DFT results

According to r2SCAN on r2SCAN+rVV10 geometries, a Cl atom (bonded to 3 Ru of the surface) of the adsorbed product of the step HfCl4 → HfCl3* + Cl* on pristine ruthenium (0001) substrate (coverage 0.99 × 10¹⁴ cm⁻²) (remark: the product may have lower forms) has a Bader charge of Cl (ground state) of -0.46 e, a Bader charge of Cl (with the core hole, counting its charge) of -0.02 e and an adsorbate's gain of Bader electrons with the core hole (which overstates the charge transfer) of 0.62.